Computed values

| Formula | System | Theory | Remark | Result |
|---|---|---|---|---|
| surface reaction Ir(hfac)(CO)₂(ads) → Ir(CO)₂(ads) + hfac(ads) on Ir(100) | hfac: hexafluoroacetylacetonate | harmonic transition-state theory on r2SCAN+rVV10//rev-vdW-DF2 | the same calculation in rev-vdW-DF2 missed its lab check on barriers; the barrier may be too low, as DFT didn't follow the whole path; it probably has a faster way to split | log10 kf(200 °C) in s⁻¹ 1.8; log10 kf(300 °C) in s⁻¹ 3.8; log10 kf(400 °C) in s⁻¹ 5.2; 300 °C reverse rate constant per site at unit coverages, log10(k/s⁻¹) -3.7; log10 of the reaction probability per incident gas molecule at 300 °C 0.0 |
| elementary step SiH₃Cl* → SiH₃* + Cl* on CoSi(100) (Co/Si termination, CO precoverage 3.4 nm⁻²) | 1.17 nm² cell | harmonic transition-state theory on rev-vdW-DF2 | this method missed its lab check on clean surfaces' barriers; it may split as it lands; the barrier may be too high, as the path starts above the reactants' lowest state | log10 kf(200 °C) in s⁻¹ 7.5; log10 kf(300 °C) in s⁻¹ 8.4; log10 kf(400 °C) in s⁻¹ 9.1 |
| reaction AlH3(N(CH3)3)* → AlH2(N(CH3)3)* + H* on Al/Ni-terminated NiAl(110) precovered with 2.4 dmap per nm² | 1.64 nm² cell, dmap: 1-dimethylamino-2-propoxide | harmonic transition-state theory on optB88-vdW//rev-vdW-DF2 | the same calculation in rev-vdW-DF2 missed its lab check on clean surfaces' barriers; the layer has a lower arrangement that the search missed; may be too fast, as any rise to the separated fragments isn't counted | log10 kf(200 °C) in s⁻¹ 12.3; log10 kf(300 °C) in s⁻¹ 12.5; log10 kf(400 °C) in s⁻¹ 12.7 |
| Ni(tmeda)Cl₂(ads) + AlCl₂(ads) → Ni(tmeda)Cl(ads) + AlCl₃(ads) on Ni₂Al₃(101̄1) with Al termination | tmeda: tetramethylethylenediamine | harmonic transition-state theory on r2SCAN+rVV10//rev-vdW-DF2 | the same calculation in rev-vdW-DF2 missed its lab check on barriers | log10 of the forward rate constant in s⁻¹ at 200 °C, per site at unit coverages 9.6; log10 of the forward rate constant in s⁻¹ at 300 °C, per site at unit coverages 10.1; log10 of the forward rate constant in s⁻¹ at 400 °C, per site at unit coverages 10.4; 300 °C reverse rate constant per site at unit coverages, log10(k/s⁻¹) 3.2 |
| reaction AlH3(N(CH3)3)* → AlH2(N(CH3)3)* + H* on Al-terminated θ-CuAl2(001) precovered with 2.2 hfac per nm² | 1.83 nm² cell, hfac: hexafluoroacetylacetonate | harmonic transition-state theory on optB88-vdW//rev-vdW-DF2 | the same calculation in rev-vdW-DF2 missed its lab check on clean surfaces' barriers; the surface itself rearranges; the layer rearranges into a lower form than its reference; the layer has a lower arrangement that the search missed; counts from the reactant's rearranged layer; the top may be too high, as its layer is in a higher form than the reactant's; the search may have missed a lower arrangement of the layer; may be too fast, as any rise to the separated fragments isn't counted | log10 kf(200 °C) in s⁻¹ 9.4; log10 kf(300 °C) in s⁻¹ 10.3; log10 kf(400 °C) in s⁻¹ 10.9 |
| dissociation of adsorbed SiI₃OCH₃ into adsorbed SiI₂OCH₃ and I on the O-covered, Si-terminated NbSi₂(101̄2) surface (11.7 O nm⁻²) | 1.53 nm² cell | harmonic transition-state theory on rev-vdW-DF2 | this method missed its lab check on clean surfaces' barriers; the surface itself rearranges; the layer has a lower arrangement that the search missed; the layer rearranges into a higher form than its reference, and a lower one may exist; may include a further rebuilding of the surface | log10 kf(200 °C) in s⁻¹ 5.4; log10 kf(300 °C) in s⁻¹ 6.7; log10 kf(400 °C) in s⁻¹ 7.6 |
| H-elimination step SiH₂N(C(CH₃)(NCH₃))(CH₃)(ad) → SiHN(C(CH₃)(NCH₃))(CH₃)(ad) + H(ad) on the Co/Si termination of CoSi₂(110) | - | harmonic transition-state theory on r2SCAN+rVV10//rev-vdW-DF2 | the same calculation in rev-vdW-DF2 missed its lab check on barriers | log10 kf(200 °C) in s⁻¹ 12.6; log10 kf(300 °C) in s⁻¹ 12.7; log10 kf(400 °C) in s⁻¹ 12.8; 300 °C reverse rate constant per site at unit coverages, log10(k/s⁻¹) 12.9 |
| decomposition of surface-bound CH₂OH to surface-bound HCHO and hydrogen adatom on Rh(100) | - | harmonic transition-state theory on rev-vdW-DF2 | this method missed its lab check on barriers | log10 kf(200 °C) in s⁻¹ 8.7; log10 kf(300 °C) in s⁻¹ 9.4; log10 kf(400 °C) in s⁻¹ 10.0; 300 °C reverse rate constant per site at unit coverages, log10(k/s⁻¹) 3.9 |